Computed values

Crystal & Symmetry & Theory & Remark & E$_{onset}$ (direct absorption, α = 1/μm) [eV] & Calculated absorption edge offset above E$_g$ [eV] & E$_{onset}$ (direct absorption, α = 10/μm) [eV] & α$_{dir}$(589 nm) [per μm] & Ideal solar conversion efficiency of a 0.5 micron thick PV cell without phonon-assisted absorption [%] \\
\hline
Cd2ScSbO6 & R3 & r²SCAN shifted to the HSE06 gap & - & 4.33 & 0.69 & 4.89 & 0.00 & 0.0 \\
NaBiCl$_4$ (sodium bismuth chloride) & #15 & r²SCAN shifted to the HSE06 gap + SOC & - & 3.74 & 0.02 & 3.79 & 0.00 & 0.4 \\
Cs$_3$ThU$_2$O$_9$ (cesium thorium uranium oxide) & #156 & r²SCAN+U shifted to the HSE06 gap & - & 4.45 & 1.46 & 4.55 & 0.00 & 0.1 \\
CdMn$_5$Cl$_{12}$ (cadmium manganese chloride) & #12 & r²SCAN+U+rVV10 shifted to the HSE06 gap & - & 5.36 & 0.64 & 6.32 & 0.00 & 0.0 \\
RaAc2PdO5 & P4/mbm & r²SCAN shifted to the HSE06 gap & - & 4.25 & 0.01 & 4.45 & 0.00 & 0.0 \\
RbNa$_2$BeF$_6$ (rubidium sodium beryllium fluoride) & #15 & r²SCAN shifted to the HSE06 gap & - & 3.60 & 0.03 & 5.40 & 0.00 & 0.6 \\
TlFeBr4 & I41/amd & r²SCAN+U+rVV10 shifted to the HSE06 gap & - & 2.81 & 0.01 & 2.92 & 0.00 & 6.8 \\
CsNiO$_2$ (cesium nickel oxide) & #15 & r²SCAN+U shifted to the HSE06 gap & - & 3.27 & 0.02 & 3.28 & 0.00 & 2.4 \\
rhombohedral perovskite PrAlO$_3$ & - & r²SCAN shifted to the HSE06 gap & 4f levels left out & 5.74 & 0.29 & 6.68 & 0.00 & 0.0 \\
ZnMnF$_5$ (zinc manganese fluoride) & #14 & r²SCAN+U shifted to the HSE06 gap & - & 3.95 & 0.06 & 5.42 & 0.00 & 0.0 \\
scheelite-type UGeO$_4$ & - & r²SCAN+U shifted to the HSE06 gap & - & 3.07 & 0.01 & 3.51 & 0.00 & 3.5 \\
Na$_2$Sb$_4$O$_7$ & #15 & r²SCAN shifted to the HSE06 gap & - & 4.36 & 0.32 & 4.61 & 0.00 & 0.0 \\
BH$_3$Se & #26 & r²SCAN+rVV10 shifted to the HSE06 gap & - & 5.53 & 0.02 & 5.91 & 0.00 & 0.0 \\
CuInF$_6$ (copper indium fluoride) & #12 & r²SCAN+rVV10 shifted to the HSE06 gap & - & 4.04 & 0.13 & 4.11 & 0.00 & 0.0 \\
K$_5$AgO$_2$Se & #123 & r²SCAN+rVV10 shifted to the HSE06 gap & - & 3.33 & 0.49 & 3.98 & 0.00 & 2.1 \\
6H-PbI$_2$ & - & r²SCAN+rVV10 shifted to the HSE06 gap & - & 3.26 & 0.32 & 3.71 & 0.00 & 3.0 \\